Simulation summary

Q: What does HSE06-D3(BJ) on r2SCAN+rVV10 geometries give for one Ne atom on free-standing graphene with a ten-atom hole (two fused rings) whose 8 rim atoms each carry one H (remark: r2SCAN+rVV10 missed its lab check on the few such cases measured; partly strain, at r2SCAN+rVV10's lattice constant)?
A: The energy relative to the free gas (at the transition state for passing through) is 0.135 eV and the barrier to pass through the sheet from its physisorption well is 0.175 eV.

Task: estimate the rev-vdW-DF2 on r2SCAN+rVV10 geometries result for a pristine freestanding hexagonal SiO₂ bilayer with one N₂ molecule on it (remark: r2SCAN+rVV10 missed its lab check on the few such cases measured; partly strain, at r2SCAN+rVV10's lattice constant).
Answer: energy relative to the free gas (at the transition state for passing through) 0.80 eV, barrier to pass through the sheet from its physisorption well 0.90 eV and barrier from its well within the opening to the highest point of its way through 0.67 eV

Q: What does RPBE-D3(0) on r2SCAN+rVV10 geometries give for one H2 molecule on free-standing monolayer h-BN with a single B vacancy (remark: r2SCAN+rVV10 missed its lab check on the few such cases measured; one such state, which may not be the lowest)?
A: The energy relative to the free gas (dissociated and chemisorbed) is -5.14 eV.

Task: estimate the rev-vdW-DF2 on r2SCAN+rVV10 geometries result for one Ne atom on free-standing monolayer h-BN with a six-atom hole (one ring) whose 6 rim atoms each carry one H (remark: r2SCAN+rVV10 missed its lab check on the few such cases measured; partly strain, at r2SCAN+rVV10's lattice constant).
Answer: energy relative to the free gas (at the transition state for passing through) 0.72 eV and barrier to pass through the sheet from its physisorption well 0.76 eV

Q: What does rev-vdW-DF2 on r2SCAN+rVV10 geometries give for one NH₃ molecule on free-standing nanoporous graphene (a C10 unit of two fused rings removed, 8 edge atoms each passivated by one H) (remark: r2SCAN+rVV10 missed its lab check on the few such cases measured; partly strain, at r2SCAN+rVV10's lattice constant)?
A: The energy relative to the free gas (at the transition state for passing through) is 0.062 eV and the barrier to pass through the sheet from its physisorption well is 0.37 eV.

Q: What does r2SCAN+rVV10 give for one He atom on free-standing graphene with a six-atom hole (one ring) whose 6 rim atoms are replaced by O (remark: r2SCAN+rVV10 missed its lab check on the few such cases measured)?
A: The energy relative to the free gas (at the transition state for passing through) is 0.007 eV, the adsorption energy (in its physisorption well, negative if bound) is -0.017 eV and the barrier to pass through the sheet from its physisorption well is 0.024 eV.

Q: What does HSE06-D3(BJ) on r2SCAN+rVV10 geometries give for one Ar atom on free-standing pristine monolayer 1H-WS2 (remark: r2SCAN+rVV10 missed its lab check on the few such cases measured; partly strain, at r2SCAN+rVV10's lattice constant)?
A: The energy relative to the free gas (at the transition state for passing through) is 14.58 eV and the barrier to pass through the sheet from its physisorption well is 14.71 eV.

Q: What does HSE06-D3(BJ) on r2SCAN+rVV10 geometries give for one xenon atom on defect-free free-standing hexagonal bilayer SiO₂ (remark: r2SCAN+rVV10 missed its lab check on the few such cases measured; partly strain, at r2SCAN+rVV10's lattice constant)?
A: The energy relative to the free gas (at the transition state for passing through) is 3.05 eV, the barrier to pass through the sheet from its physisorption well is 3.26 eV and the barrier from its well within the opening to the highest point of its way through is 2.13 eV.

Task: estimate the RPBE-D3(0) on r2SCAN+rVV10 geometries result for one krypton atom on defect-free free-standing hexagonal bilayer SiO₂ (remark: r2SCAN+rVV10 missed its lab check on the few such cases measured; partly strain, at r2SCAN+rVV10's lattice constant).
Answer: energy relative to the free gas (at the transition state for passing through) 2.22 eV, barrier to pass through the sheet from its physisorption well 2.35 eV and barrier from its well within the opening to the highest point of its way through 1.70 eV

Task: estimate the HSE06-D3(BJ) on r2SCAN+rVV10 geometries result for one He atom on free-standing pristine monolayer InSe (remark: r2SCAN+rVV10 missed its lab check on the few such cases measured; partly strain, at r2SCAN+rVV10's lattice constant).
Answer: energy relative to the free gas (at the transition state for passing through) 1.31 eV, barrier to pass through the sheet from its physisorption well 1.34 eV and barrier from its well within the opening to the highest point of its way through 0.78 eV

Task: estimate the r2SCAN+rVV10 result for one H2 molecule on free-standing monolayer 1H-MoS2 with two S vacancies, one in each face and as close as they can be (remark: r2SCAN+rVV10 missed its lab check on the few such cases measured; one such state, which may not be the lowest).
Answer: energy relative to the free gas (dissociated and chemisorbed) -0.73 eV

Task: estimate the r2SCAN+rVV10 result for one Ne atom on free-standing monolayer 1H-MoS2 with O in place of one S of the upper face (remark: r2SCAN+rVV10 missed its lab check on the few such cases measured; bonds of the sheet break open; new bonds form within the sheet).
Answer: energy relative to the free gas (at the transition state for passing through) 8.43 eV

Q: What does rev-vdW-DF2 on r2SCAN+rVV10 geometries give for one He atom on free-standing monolayer h-BN with a four-atom hole (one N and its three neighbours) whose 6 rim atoms are replaced by O (remark: r2SCAN+rVV10 missed its lab check on the few such cases measured; partly strain, at r2SCAN+rVV10's lattice constant)?
A: The energy relative to the free gas (at the transition state for passing through) is 0.133 eV and the barrier to pass through the sheet from its physisorption well is 0.158 eV.

Task: estimate the rev-vdW-DF2 on r2SCAN+rVV10 geometries result for one H2O molecule on free-standing monolayer 1H-WS2 with two S vacancies, one in each face and as close as they can be (remark: r2SCAN+rVV10 missed its lab check on the few such cases measured; one such state, which may not be the lowest).
Answer: energy relative to the free gas (dissociated and chemisorbed) -1.18 eV

Task: estimate the HSE06-D3(BJ) on r2SCAN+rVV10 geometries result for a single Ar atom on pristine freestanding graphene (remark: r2SCAN+rVV10 missed its lab check on the few such cases measured; bonds of the sheet break open; partly strain, at r2SCAN+rVV10's lattice constant).
Answer: energy relative to the free gas (at the transition state for passing through) 19.61 eV and barrier to pass through the sheet from its physisorption well 19.71 eV

Task: estimate the rev-vdW-DF2 on r2SCAN+rVV10 geometries result for one Ar atom on free-standing monolayer h-BN with a six-atom hole (one ring) whose 6 rim atoms each carry one H (remark: r2SCAN+rVV10 missed its lab check on the few such cases measured; partly strain, at r2SCAN+rVV10's lattice constant).
Answer: energy relative to the free gas (at the transition state for passing through) 1.55 eV and barrier to pass through the sheet from its physisorption well 1.64 eV

Task: estimate the rev-vdW-DF2 result for atomic helium (one atom) on free-standing pristine ML 1H-TaS₂ (remark: r2SCAN+rVV10 missed its lab check on the few such cases measured).
Answer: energy relative to the free gas (at the transition state for passing through) 3.23 eV, adsorption energy (in its physisorption well, negative if bound) -0.019 eV, energy relative to the free gas (in its well within the opening) 2.42 eV, barrier to pass through the sheet from its physisorption well 3.25 eV and barrier from its well within the opening to the highest point of its way through 0.81 eV

Task: estimate the RPBE-D3(0) on r2SCAN+rVV10 geometries result for one Kr atom on free-standing graphene with a six-atom hole (one ring) whose 6 rim atoms are replaced by N (remark: r2SCAN+rVV10 missed its lab check on the few such cases measured; partly strain, at r2SCAN+rVV10's lattice constant).
Answer: energy relative to the free gas (at the transition state for passing through) 1.48 eV and barrier to pass through the sheet from its physisorption well 1.63 eV

Task: estimate the RPBE-D3(0) on r2SCAN+rVV10 geometries result for one H2O molecule on free-standing monolayer 1H-WSe2 with two Se vacancies, one in each face and as close as they can be (remark: r2SCAN+rVV10 missed its lab check on the few such cases measured; one such state, which may not be the lowest).
Answer: energy relative to the free gas (dissociated and chemisorbed) -1.81 eV

Task: estimate the r2SCAN+rVV10 result for one Xe atom on substrate-free graphene with a hexagonal six-vacancy cluster and N_C substitutions at its 6 rim sites (remark: r2SCAN+rVV10 missed its lab check on the few such cases measured).
Answer: energy relative to the free gas (at the transition state for passing through) 2.10 eV, adsorption energy (in its physisorption well, negative if bound) -0.246 eV and barrier to pass through the sheet from its physisorption well 2.35 eV

Q: What does rev-vdW-DF2 on r2SCAN+rVV10 geometries give for one He atom on free-standing pristine monolayer 1H-WS2 (remark: r2SCAN+rVV10 missed its lab check on the few such cases measured; partly strain, at r2SCAN+rVV10's lattice constant)?
A: The energy relative to the free gas (at the transition state for passing through) is 5.81 eV, the barrier to pass through the sheet from its physisorption well is 5.83 eV and the barrier from its well within the opening to the highest point of its way through is 0.082 eV.

Q: What does rev-vdW-DF2 on r2SCAN+rVV10 geometries give for one Ar atom on free-standing monolayer 1H-MoS2 with one Mo vacancy (remark: r2SCAN+rVV10 missed its lab check on the few such cases measured; partly strain, at r2SCAN+rVV10's lattice constant)?
A: The energy relative to the free gas (at the transition state for passing through) is 4.10 eV.

Task: estimate the rev-vdW-DF2 on r2SCAN+rVV10 geometries result for one Ne atom on free-standing pristine monolayer 1T-PtSe2 (remark: r2SCAN+rVV10 missed its lab check on the few such cases measured; bonds of the sheet break open; may not be converged; partly strain, at r2SCAN+rVV10's lattice constant).
Answer: energy relative to the free gas (at the transition state for passing through) 5.38 eV and barrier to pass through the sheet from its physisorption well 5.41 eV